{"compound": "N_O near the interface of an a-SiO2 layer on a-InGaZnO4 (model #2)", "system": "1.5 Å into the amorphous InGaZnO4 from interface 1", "method": "DFT-r2SCAN", "remark": "one site in one model; a metastable level in HSE06; the glass itself may hold the carrier; the defect moves or rebonds away from this site; an unsure charge correction; the same calculation in HSE06 missed its lab check", "(+3/+2) charge transition level above the a-InGaZnO4 VBM [eV]": 1.24}
{"compound": "Al_Ga near the a-Al2O3/a-InGaZnO4 interface", "system": "2.2 Å into the amorphous InGaZnO4 from interface 1, at a site bonded to 5 O", "method": "TASK", "remark": "one site in one model; includes a wider rearrangement of the stack; involves a charge at which the stack's own anions bond to each other; the same calculation in HSE06 missed its lab check", "(+2/0) charge transition level above the a-InGaZnO4 VBM [eV]": 0.34}